SrNiSeO6 [P312] by LDA => elastic-constant Debye temperature T_D 509.4 K
HfSc3Ni2 [Fmm2] by r2SCAN => heat of formation -0.26 eV per atom
Br6InKSr2 [R3, no. 146] by HSE06 => calculated bandgap energy 4.47 eV
ordered MgSn0.5Si0.5N2 [I-42m, no. 121], under uniaxial strain of -1.5% in the [100] direction by PBEsol (remark: without LO-TO splitting) => highest Γ-point phonon frequency 776 cm-1
As2AuIn [P2/m, no. 10] by PBEsol => volume per atom 21.7 Å^3/atom
CGaHfTa [P-3m1, no. 164] by PBEsol => frequency of the lowest Γ-point optical mode (negative values denote imaginary frequencies) 58.29 cm-1
Se4Sn3Te2 [P-3m1, no. 164] by r2SCAN => density of electronic states g(E) within roughly 0.2 eV on either side of the Fermi level 0.157 states/eV per atom
ordered Ga0.25Al0.75Sb0.75As0.25 [Pm, no. 6] by PET-OMAD-S (machine-learned potential) => heat of formation -0.17 eV per atom
CdGeNa2S3Se [Cm, no. 8] by PBEsol => incompressibility 31 GPa
B4TaV [Immm, no. 71] by BEEF-vdW => volume per atom 8.6 Å^3/atom
ordered Ga0.75Al0.25Sb [Amm2, no. 38], under uniaxial strain of +1.2% in the [001] direction by r2SCAN => energy relative to the unstrained structure 0.834 meV/atom, tension-positive uniaxial stress 0.774 GPa
BiGaMg2O6 [R3, no. 146] by SevenNet-0 (machine-learned potential) (remark: without LO-TO splitting) => highest Γ-point phonon frequency 581 cm-1
K3SbTe3 [R3m, no. 160] by r2SCAN => heat of formation -0.90 eV per atom
ordered Mo0.5W0.5Fe4 [Cmmm, no. 65] by LDA => magnetic moment 1.68 Bohr magnetons per atom
Cl2F2V [P2/c, no. 13], pressure: 4.5 GPa by HSE12 => calculated bandgap energy 2.37 eV
CMgScSnTi [Pmmm, no. 47] by HSE03 => calculated bandgap energy 0.00 eV